DFT results

Within r2SCAN meta-GGA, Mg₃Ir₄Sn [No. 47] is found to have a mean Bader atomic volume of magnesium of 4.8 Å³, a mean Bader atomic volume of iridium of 23.4 Å³ and a mean Bader atomic volume of tin of 13.6 Å³.